| formula | space group | system | functional | remark | result | measured |
|---|---|---|---|---|---|---|
| Cd7ZnS8 | P3m1 | +1.6% biaxial strain in the (11-20) plane | PET-OMat-S (machine-learned potential) | - | V/N 25.8 Å3/atom | - |
| WNb2C3 | P-3m1 | -2% biaxial strain in the (0001) plane | vdW-DF2 | - | near-Fermi-level density of states (DOS, window half-width ≈ 0.2 eV) 0.422 states/eV per atom | - |
| WCS | C2/m, no. 12 | at 10 GPa | MS2 | - | near-Fermi-level density of states (DOS, window half-width ≈ 0.2 eV) 0.358 states/eV per atom | - |
| CoAg2Al3 | P3m1, no. 156 | no spin | DFT-r2SCAN | - | near-Fermi-level density of states (DOS, window half-width ≈ 0.4 eV) 0.537 states/eV per atom | - |
| Sr2HfTaO6 | C2/m, no. 12 | - | DFT-PBEsol | - | density 7.926 g/cm^3; average nearest-neighbor distance 2.130 Å; a 9.883 Å; cell length b 5.713 Å; lattice constant c 5.746 Å; β angle of the conventional unit cell 125.5 ° | - |
| AlB4N5 | R3m, no. 160 | - | GFN1-xTB (tight binding) | without LO-TO splitting | highest Γ-point phonon frequency 1129 cm-1 | - |
| wurtzite MgTe | - | +3% uniaxial strain along [1-100], other dimensions held | DFT-PBEsol | - | frequency of the lowest Γ-point optical mode (negative values denote imaginary frequencies) 38.28 cm-1; ⟨ε∞⟩ 5.575; long-wavelength index of refraction (isotropic average) 2.361 | - |
| InGaO3 | R-3, no. 148 | -0.8% uniaxial strain along [1-100] | DFT-PBE | - | calculated band gap 1.55 eV | unstrained InGaO3 (β-Ga2O3 type, C2/m): band gap 3.3 eV (approximate) |
| LaZnSbS | P4/nmm, no. 129 | - | SevenNet-l3i5 (machine-learned potential) | doubtful: it relaxed to a cell whose proportions differ from the given one's by over 8% | enthalpy of formation -1.15 eV atom⁻¹ | - |
| Bi4S3Te3 | - | 2D slab | DFT-HSE06 | - | valence band maximum below the vacuum level 6.19 eV | - |
| HfZrTi2Si8 | Amm2, no. 38 | +2% biaxial strain in the (001) plane | SCAN | - | calculated band gap 0.00 eV | - |
| SnGe2Si3N8 | C2/m, no. 12 | +1.2% uniaxial strain along [100] | DFT-PBEsol | - | frequency of the lowest Γ-point optical mode (negative values denote imaginary frequencies) 114.9 cm-1 | - |
| 2H-SiC | P63mc, no. 186 | +0.5% biaxial strain in the (0001) plane | PBE0@PBE | - | calculated minimum vertical band gap 5.625 eV | unstrained SiC (3C, F-43m): smallest direct gap 6.0 eV (298 K) |
| FeP | Pnma, no. 62 | on the lattice of FeAs | rSCAN | - | magnetic moment 0.00 Bohr magnetons per atom | - |
| Fe5Pd4Pt | P4/mmm, no. 123 | - | DFT-r2SCAN | - | magnetic moment 1.73 Bohr magnetons per atom | - |
| PbSiC2 | P3m1, no. 156 | - | DFT-r2SCAN | doubtful: it includes the strain energy of another functional's geometry | enthalpy of formation 0.79 eV atom⁻¹ | - |
| AlIn2N3 | P-3m1, no. 164 | - | DFT-PBEsol | - | calculated minimum vertical band gap 0.930 eV | - |
| In2SbBr | P-6m2, no. 187 | - | r2SCAN+rVV10 | - | near-Fermi-level density of states (DOS, window half-width ≈ 0.2 eV) 0.401 states/eV per atom | - |
| 1T-LiVS2 | - | - | DFT-PBE | not the ground state | enthalpy of formation -1.11 eV atom⁻¹ | - |
| TiGeO4 | Pnc2, no. 30 | - | DFT-PBE | - | frequency of the lowest Γ-point optical mode (negative values denote imaginary frequencies) 147.1 cm-1; ⟨ε∞⟩ 6.012; long-wavelength index of refraction (isotropic average) 2.452 | - |
| CdHgZn2S4 | P3m1, no. 156 | on the lattice of MgHgZn2S4 | HSE06@PBE | - | calculated band gap 1.66 eV | - |
| GeSn2N4 | Pm, no. 6 | - | DFT-PBE | - | V/N 15.4 Å3/atom | - |
| Ni2SbBr | P-6m2, no. 187 | at 10 GPa | DFT-PBEsol | - | calculated band gap 0.00 eV | - |
| BaFe2S4 | P6322, no. 182 | -1% uniaxial strain along [11-20] | DFT-PBEsol | - | lattice constant c 11.02 Å; density 3.659 g/cm^3; average nearest-neighbor distance 2.320 Å; shortest center-to-vertex distance in the Ba coordination polyhedron 3.305 Å; first-shell Ba bond distance (max.) 3.470 Å; average strain perpendicular to the loading direction 0.299 % | - |
| K6CSe | P-6m2 | - | DFT-r2SCAN | doubtful: it includes the strain energy of another functional's geometry | enthalpy of formation 0.18 eV atom⁻¹ | - |
| Pb3HfTi2O9 | Cmmm | - | PBE0 | - | calculated minimum vertical band gap 4.016 eV | - |
| In2Al3P2As3 | Cm, no. 8 | +2.4% uniaxial strain along [001], other dimensions held | PET-OMAD-S (machine-learned potential) | - | total energy per atom referenced to zero strain 5.072 meV/atom; uniaxial tensile stress (negative in compression) 2.837 GPa | - |
| ScGa2BN4 | P3m1 | - | DFT-PBE | doubtful: it includes the strain energy of another functional's geometry | enthalpy of formation -0.74 eV atom⁻¹ | - |
| Mn2AuAl | Pmmm, no. 47 | +1.5% biaxial strain in the (001) plane | WC | - | calculated band gap 0.00 eV | - |
| GeZr2SiO8 | Cmm2 | on the lattice of HfZr2SiO8 | DFT-PBE | - | average nearest-neighbor distance 1.923 Å; mean distance between the germanium site and the 6 closest atoms 1.996 Å | - |
| Ge3N4 | I-43d, no. 220 | +1.5% biaxial strain in the (111) plane, other dimensions held | PET-OMAD-S (machine-learned potential) | - | total energy per atom referenced to zero strain 7.240 meV/atom; direction-averaged in-plane stress σip (positive for tension) 6.649 GPa | - |
| Ga2AlInSb4 | Pmm2 | +4.5% uniaxial strain along [010] | DFT-PBE | - | first-shell Ga bond distance (max.) 2.766 Å; average strain perpendicular to the loading direction -1.174 % | - |